DFT (LDA) gives a (11-20)-oriented ordered Ga0.8Al0.2P surface (R3m, no. 160) (7.7 Å film) (remark: doubtful: it includes the strain energy of another functional's geometry) a surface energy of 1.0 J/m².
SevenNet-l3i5+D3(BJ) (machine-learned potential) predicts that a (110)-oriented Ta2O5 surface (Cmmm, no. 65) (7.4 Å film) has a surface energy of 0.8 J/m².
PET-OMat-S (machine-learned potential) gives a (11-20)-oriented NiCuIn surface (P3m1, no. 156) (8.7 Å film) a surface energy of 1.0 J/m².
DFT-PBE predicts that a (110)-oriented VNiSi surface (F-43m, no. 216) (5.8 Å film) has a surface energy of 2.0 J/m².
CHGNet 0.3.0+D3(BJ) (machine-learned potential) predicts that a (10-10)-oriented wurtzite AlP surface (13.5 Å film) has a surface energy of 0.7 J/m².
SevenNet-0 (machine-learned potential) gives a (010)-oriented Ga2AlAs2Sb surface (Cm, no. 8) (6.3 Å film) a surface energy of 0.5 J/m².
DFT (r2SCAN) predicts that a (11-20)-oriented ordered GaAs0.5Sb0.5 surface (P3m1, no. 156) (4.2 Å film) has a surface energy of 0.4 J/m².
MACE-MPA-0 (machine-learned potential) gives a (11-20)-oriented Ga2CO surface (P3m1, no. 156) (6.7 Å film) a surface energy of 0.8 J/m².
DFT-PBEsol predicts that a (11-20)-oriented ordered W0.5Mo0.5N surface (P3m1, no. 156) (8.7 Å film) has a surface energy of 1.5 J/m².
DFT (LDA) gives a (100)-oriented ordered NiGe0.5Si0.5 surface (P2_1, no. 4) (9.2 Å film) (remark: doubtful: it includes the strain energy of another functional's geometry) a surface energy of 1.0 J/m².
DFT (r2SCAN) predicts that a (100)-oriented ordered KCl0.6Br0.4 surface (C2/m, no. 12) (19.9 Å film) has a surface energy of 0.4 J/m².
optB88-vdW predicts that a (11-20)-oriented Nb2CN surface (P-6m2, no. 187) (4.5 Å film) (remark: doubtful: it includes the strain energy of another functional's geometry) has a surface energy of 3.1 J/m².
DFT-PBE predicts that the (001) surface of B20 MnSi (P213) (9.0 Å film) has a surface energy of 2.0 J/m².
MACE-MPA-0 (machine-learned potential) gives a (001)-oriented VW2Si6 surface (Immm, no. 71) (14.3 Å film) a surface energy of 2.6 J/m².
DFT-PBEsol predicts that the (100) surface of GeSiO4 (Cmmm) (6.1 Å film) has a surface energy of 1.0 J/m².
DFT (r2SCAN) predicts that a (0001)-oriented dhcp Al surface (4.7 Å film) (remark: doubtful: it includes the strain energy of another functional's geometry) has a surface energy of 0.8 J/m². When Al (Fm-3m) is measured, the mean surface energy is 1.08 J/m² (solid at melting point).